Calculated properties

crystal, space group, theory, result
orthorhombic Bi2Ir2NbSc, "Pmn2_1, #31", DFT (r2SCAN), elastic stiffness constant C44 59.4 GPa; elastic stiffness constant C55 57.9 GPa; elastic stiffness constant C66 57.7 GPa
tetragonal AgNi4La2Ge3, "P-4m2, #115", DFT (r2SCAN), La 5d projected DOS at the Fermi level (states/eV per La atom) 0.69; La 4f projected DOS at the Fermi level (states/eV per La atom) 0.087; Ni 3d projected DOS at the Fermi level (states/eV per Ni atom) 0.72; Ag 4d projected DOS at the Fermi level (states/eV per Ag atom) 0.097; Ge 4s projected DOS at the Fermi level (states/eV per Ge atom) 0.044; Ge 4p projected DOS at the Fermi level (states/eV per Ge atom) 0.53